Computed values

α-cristobalite SiO2(101) slab bearing 4.9 single silanols (≡Si-OH) per square nanometer of surface, band of the scissor of NH2 bonded to Hf (one mode per cell) at the reacting site after the step O-HfCl3* + NH3 → O-HfCl2(NH2)* + HCl (earlier: HfCl4 binds at O-H and loses Cl as HCl), 1.6 nm² supercell by GGA-PBEsol (remark: such values missed their lab check in r2SCAN+rVV10; the product may have lower forms) -> wave number (harmonic) 1467 cm-1
Si(100)-(2×1)-H phase with all dimers doubly occupied as H–Si–Si–H, band of the Si-Si stretch of Si bonded to C, two Cl and Si (mixed with the symmetric Si-Cl stretch of Cl bonded to Si; motion of the slab's own bonds; one mode per cell) at the reacting site after the step Si-H* + Si(nPr)Cl3 → Si-Si(nPr)Cl2* + HCl, 1.2 nm² supercell by GGA-PBEsol (remark: the product may have lower forms) -> wave number (harmonic) 431 cm-1